Computed values

Compound	System	Functional	Remark	Result
Pca2_1 Hf₀.₅Zr₀.₅O₂ (011) slab in vacuum (4 cation layers)	c as the polar axis, Hf layers alternating with Zr layers, 37 Å² surface cell with 3 H₂O added to each side and 1 H⁺ removed from the positive side and placed on the negative side	HSE06 on r2SCAN+rVV10 geometries	not checked against measurements; sensitive to the arrangement of H; the k-mesh can miss a band edge	χ (bulk CBM, P⁺ surface) 1.96 eV; bulk-referenced electron affinity (negative polarization face) 1.04 eV
a free-standing (110) film of 8 cation layers cut from monoclinic (P21/c) HfO2	with 5 H2O taken up on each face per 38 Å² cell	one-shot HSE06 on r2SCAN+rVV10 orbitals and geometries	not checked against measurements; some molecules are loosely bound and turn easily; sensitive to the arrangement of H; the k-mesh can miss a band edge	electron affinity from the bulk CBM, averaged over both surfaces 1.67 eV